r²SCAN run on Al₀.₇₅Sc₀.₂₅N (wurtzite), Y content 16.7% of cation sites, (0001) film, +1% biaxial strain, one Al₂₈Sc₁₂Y₈N₄₈ SQS (remark: the same calculation in r2SCAN+rVV10 missed its lab check) finished: k_t² = 23.3 %
scalar-relativistic r2SCAN run on isolated neutral Ge–Zr atom pair, lowest-energy electronic solution found, classical scattering integral over the repulsive part of the pair potential, energy as ECM (remark: not checked against measurements) finished: transport cross section at 100 eV = 4.38 Å², transport cross section at 300 eV = 2.69 Å², transport cross section at 1000 eV = 1.45 Å², transport cross section at 3000 eV = 0.774 Å²
one-shot HSE06 on r2SCAN+rVV10 orbitals and geometries run on a free-standing (100) film of 6 cation layers cut from polar orthorhombic (Pca21) ZrO2, polar axis c, with 2 HCl taken up on each face per 26 Å² cell (remark: this method missed its lab check; sensitive to the arrangement of H; the k-mesh can miss a band edge) finished: mean bulk-based ionization potential (IP) of the top and bottom surfaces = 9.58 eV
BEEF-vdW on rev-vdW-DF2 geometries run on adsorbate-free anatase TiO₂(101), ordered monolayer of the amine C10H6F17N (R-NH2 → RNH2*, R = 1H,1H,2H,2H-perfluorodecyl) (remark: this kind of calculation missed its lab check) finished: grafting density giving the lowest per-molecule energy (of 2.07, 2.58 and 3.45) = 3.45 molecules/nm²
rev-vdW-DF2 run on SiBrN(CH3)2 adsorbed on Si-terminated ZrSi2(021) (axes c < a < b) (remark: this method missed its lab check) finished: ΔEf (references: CH₄(g), NH₃(g), SiH₄(g), HBr(g), H₂(g)) = -0.53 eV
transition-state theory on HSE06-D3(BJ)//r2SCAN+rVV10 run on amorphous InGaZnO₄ with 6.9 OH/nm², tetrakis(dimethylamido)hafnium adsorbed on a full inhibitor layer of (dimethylamino)trimethylsilane (bound by SiMe3(NMe2) + H* → SiC3H9* + C2H7N; 3.4 per nm²), less one molecule per cell,, 1.16 nm² surface unit cell (remark: not checked against measurements; one patch of a glass that a learned potential made; the slab has a lower form; with estimated vibrations) finished: Arrhenius desorption activation energy of the intact molecule at 250 °C = 0.77 eV, base-10 logarithm of the rate constant for desorption of the intact molecule in s⁻¹ at 150 °C = 9.9, base-10 logarithm of the rate constant for desorption of the intact molecule in s⁻¹ at 250 °C = 11.7, base-10 logarithm of the rate constant for desorption of the intact molecule in s⁻¹ at 350 °C = 12.9
B3LYP-D4/C-PCM with 12 explicit outer waters run on aqueous [Y(H2O)8]³⁺, square antiprismatic, singlet finished: average Y–Ow bond distance = 2.410 Å, mean number of solute–H···OH₂ hydrogen bonds to the outer waters = 14, mean count of accepted hydrogen bonds from outer-sphere water = 3.5
HSE06 (relaxed in HSE06) run on H at an interstitial site in amorphous In-Ga-Zn oxide (In:Ga:Zn = 1:4:1 at. ratio), mean of the values at the individual sites (remark: a learned potential made the glass; not checked against measurements) finished: minimum activation energy for a single proton jump to another O, charge state +1 = 0.69 eV
ωB97M-V//ωB97X-D3(BJ) run on gas-phase dissociation Mo(O)MeCl → MoOCl + CH3 (remark: not checked against measurements) finished: bond dissociation energy at 0 K = 2.81 eV
LAK run on tetragonal Zr₂Si [I4/mcm, no. 140] (remark: not checked against measurements) finished: total Fermi surface area, summed over both spins = 15.3 Å⁻², average Fermi velocity = 5.09 ×10⁵ m/s, Fermi-level DOS per atom = 0.420 states/(eV atom)
r2SCAN on HSE06 geometries run on β-Si₃N₄ [P6₃/m, no. 176], Ga dopant on a Si site (Ga_Si), charge 0, spin 1/2, about Cs symmetry, nucleus: Si with 4 N at 1.69 to 1.75 Å, 4.45 Å from the atom with the most spin, mean of 2 alike finished: net spin within the atom's Voronoi cell = -0.001 electrons
GGA-PBEsol run on AlN in the flat-layer P6_3/mmc-type hexagonal structure (planarity imposed), with Ca on 12.5% and Ti on 12.5% of cation sites, fully relaxed, single Al₃₆Ca₆Ti₆N₄₈ SQS (remark: not checked against measurements) finished: unit-cell parameter a = 3.403 Å, lattice parameter c = 4.267 Å
rev-vdW-DF2 run on tetragonal Ni₃P (remark: not checked against measurements) finished: ΔHf (from solid Ni and black phosphorus) = -0.44 eV atom⁻¹
RPBE run on C on the Si site at the (112)[11̄0] symmetric tilt grain boundary in C11b WSi₂, 0.82 nm² per solute atom (remark: not checked against measurements; the solute relaxes over 1 Å off that site) finished: segregation energy at the most stable site, relative to a substitutional site in bulk WSi₂ (negative = favorable segregation) = -2.88 eV
HSE run on orthorhombic Pd₂B [Pnnm, no. 58], r²SCAN geometry, c < a < b setting finished: areal ballistic conductance for transport normal to the (001) plane = 0.411 ×10¹⁵ S/m², areal ballistic conductance for transport normal to the (100) plane = 0.568 ×10¹⁵ S/m², areal ballistic conductance for transport normal to the (010) plane = 0.847 ×10¹⁵ S/m², areal ballistic conductance for transport normal to the (110) plane = 0.684 ×10¹⁵ S/m², areal ballistic conductance for transport normal to the (101) plane = 0.500 ×10¹⁵ S/m², areal ballistic conductance for transport normal to the (011) plane = 0.529 ×10¹⁵ S/m²
r2SCAN ΔSCF on r2SCAN+rVV10 geometries run on bare Ru(0001), Si atom (in C8H20N2Si; bonded to 2 N, and to 2 Ru of the surface) of reacted SiH2(NEt2)2 (split into C8H20N2Si (on Ru) and 2 × H (on Ru)), coverage 0.63 per nm² (remark: its lab check passed, but had no case like this; other products may be lower) finished: Si 2p3/2 binding energy (referenced to the Fermi level, calibrated to one measured line) = 100.26 eV
detailed balance with unit sticking on RPBE//rev-vdW-DF2 run on NH3 adsorbed on Si/Ti-terminated C54-TiSi2(131) (axes a < b < c) (remark: the same calculation in rev-vdW-DF2 missed its lab check on binding energies) finished: log10 of the desorption rate constant in s⁻¹ at 200 °C = 5.0, log10 of the desorption rate constant in s⁻¹ at 300 °C = 6.6, log10 of the desorption rate constant in s⁻¹ at 400 °C = 7.8
LAK + Boltzmann transport with a constant mean free path run on hexagonal Zr₅SiSb₃ [P6₃/mcm, no. 193], relaxed using the r2SCAN functional (remark: not checked against measurements) finished: [ρ(B) − ρ(0)]/ρ(0) (orbital, B ⊥ J, mean of three axes, Bλ = 100 T nm) = 4.7 %, [ρ(B) − ρ(0)]/ρ(0) (orbital, B ⊥ J, mean of three axes, Bλ = 1000 T nm) = 87 %, longitudinal orbital MR ratio [ρ(B) − ρ(0)]/ρ(0) at Bℓ = 100 T nm, three-axis mean = 2.5 %, longitudinal orbital MR ratio [ρ(B) − ρ(0)]/ρ(0) at Bℓ = 1000 T nm, three-axis mean = 36 %
DFT-LDA run on 4H polytype of PbSnO₃, at zero stress (remark: not checked against measurements; the 4H hexagonal cell's phonons weren't tested) finished: energy with the perovskite phase taken as zero = 328.6 meV per formula unit
PBE0-D3(BJ)//ωB97X-D3(BJ) run on gaseous OsOCl, name: chlorooxoosmium (remark: not checked against measurements; a ground state's spin is unsure) finished: adiabatic ionization potential = 9.28 eV
GGA-PBEsol run on tetragonal (P42/nmc) Hf0.5Zr0.5O2 with Ti on 12.5% of the cation sites, stress-free, one quasi-random Hf14Zr14Ti4O64 cell (remark: not checked against measurements; the tetragonal cell is distorted, and is tetragonal only on average) finished: smallest pseudocubic lattice constant = 5.039 Å, intermediate pseudocubic lattice parameter = 5.042 Å, pseudocubic long-axis length = 5.212 Å
HSE run on bixbyite In₂O₃, Mn dopant on an In site (Mn_In), charge 0, spin 2, on the In site with 6 O at a mean 2.19 Å, about C2 symmetry, nucleus: In with 6 O at 2.10 to 2.23 Å, 3.87 Å from the atom with the most spin, mean of 2 alike (remark: the isotropic part lacks core polarization) finished: ¹¹⁵In isotropic hyperfine constant = 5.07 MHz, anisotropic ¹¹⁵In hyperfine interaction constant b (A∥ = a + 2b) = 0.39 MHz
r2SCAN+rVV10 run on nickel cluster (n = 6) on a bare alpha-phase Al₂O₃(0001) substrate, unreacted with the surface (remark: this method missed its lab check; the flat form isn't level) finished: energy of the heaped or upright form less the flat-lying form = 0.71 eV
r2SCAN-D4//ωB97X-D3(BJ) run on gas-phase reaction NH3 + SiH(NH2)3 → H2 + Si(NH2)4, second reactant: a molecular model of a hydride on nitride; surface modeled: silicon nitride (remark: not checked against measurements) finished: ΔH‡(298 K) relative to separated reactants on the singlet surface = 118.4 kJ mol⁻¹